First-principles data

At the r2SCAN level, the (11-20) surface of CuZnTe2 [P3m1] (8.3 Å film) shows a workfunction of 5.43 eV. According to PET-OMAD-S (machine-learned potential), HfTiAg₂ [No. 99] has a Hill-averaged shear modulus GH of 53.60 GPa, an isotropic Young's modulus in the Voigt–Reuss–Hill (VRH) scheme of 140.3 GPa, a C11 of 159.3 GPa, a C12 of 117.4 GPa, a C13 of 97.01 GPa and a C33 of 159.1 GPa. At the PBEsol level, the (110) surface of Pb5SSe2Te2 [I4mm] (8.8 Å film) shows an E_vac − E_CBM of 3.94 eV. According to HISS, the (110) VNi₂Zn surface [No. 123] (film 3.6 angstroms in thickness) has a calculated band-gap energy of 0.00 eV. According to rev-vdW-DF2, WMoSe₂Te₂ [No. 12] has a directionally averaged hole effective mass (harmonic mean) of 1.205 m_e. According to r2SCAN, Hᵢ[0] in SnSi₅C₆ [No. 115] (calculated in a cell of 48 atoms) has a largest host-atom relaxation distance of 0.328 angstrom. At the HSE06 level, Mg₂HfZn₃ [No. 123] (remark: doubtful: it includes the strain energy of another functional's geometry) shows a formation energy per atom of -0.11 eV/atom. At the HSE06 level, Va_Al[0] (site 2 of 4) in Sc₂GaAl₅N₈ [No. 8] (calculated in a cell of 64 atoms) shows a calculated largest Eg near the Fermi energy of 2.098 eV, a calculated gap between the highest occupied and lowest unoccupied levels of 1.408 eV, a total magnetic moment per cell of 3 Bohr magnetons and a highest spin magnetic moment among all atomic sites of 0.648 Bohr magnetons. At the optPBE-vdW level, the (100) CdZnO₂ surface [No. 33] (film 11.8 angstroms in thickness) shows a calculated minimum direct band gap of 0.461 eV. According to LDA, Cs2K2CdAs2 [R-3m] has a calculated band-gap energy of 0.56 eV. According to vdW-DF-cx, Va_Sr[0] (8-fold site) in Sr₂Au₂Al [No. 12] (calculated in a cell of 30 atoms) has a mean density of states in a window of roughly ±0.4 eV centred on EF of 0.596 states/eV per atom. According to r²SCAN+D3(BJ), Na₂CN₂ [No. 12] has a formation energy per atom of -0.64 eV/atom.